## dipalladium silicide (P6̄2m), substitutional Sc on the Pd site (Sc(Pd)), lowest-energy inequivalent site, rich limits bounded by the elemental phases or spontaneous vacancy formation, competing compounds not considered
RPBE on r2SCAN geometries results
remark: not checked against measurements
defect formation energy of dissolved Sc, Pd-rich chemical potentials, bulk Sc reference: -0.79 eV
defect formation energy of dissolved Sc, Si-rich chemical potentials, bulk Sc reference: -1.78 eV

## tantalum nitride (Ta₅N₆) (P6₃/mcm), Sc interstitial defect (Scᵢ)
PBEsol on r2SCAN geometries results
remark: not checked against measurements
solution energy of Sc relative to bulk Sc: -1.62 eV